V2MoO8 (vanadium molybdenum oxide) (Cmm2, No. 35) | r²SCAN+rVV10 | ΔHf: -2.3 eV per atom
Ca5Mg4N6 (calcium magnesium nitride) (P21/c, No. 14) | DFT (r2SCAN) | ΔHf: -0.9 eV per atom
CaCu2GeS4 (I-42m, No. 121) | r²SCANh | ΔHf: -0.9 eV per atom
Nb-Re compound Nb2Re (P-3m1, No. 164) | DFT (r2SCAN) | ΔHf: -0.2 eV per atom
Ta19Nb4TlBi (P4mm) | DFT (r2SCAN) | ΔHf: 0.0 eV per atom
AgHfF7 (silver hafnium fluoride) (P21, No. 4) | r²SCAN+rVV10 | ΔHf: -2.7 eV per atom
Li4ZnGe2Te3S4 (C2, No. 5) | r²SCAN+rVV10 | ΔHf: -0.8 eV per atom
Sn2S3 (tin sulfide) (R-3m, No. 166) | r²SCAN+rVV10 | ΔHf: -0.4 eV per atom [measured: Sn2S3 (Pnma): formation enthalpy -263.59 kJ/mol (298 K)]